Computed values

With r²SCAN+rVV10, we obtain for MoOCl4 adsorbed on a full inhibitor layer of butanethiol (bound by BuSH → C4H9* + S* + ½ H2; 2.7 per nm²) on bare tungsten(110) (surface cell area 1.48 nm²) (remark: the inhibitors move aside, over an unknown barrier) a d(Cl_ads–W_surf), shortest of 2.57 Å, a precursor Mo height relative to the top of the undisturbed layer (highest heavy atom) of -0.2 Å and an adsorbate net charge from Bader analysis of -1.00 e.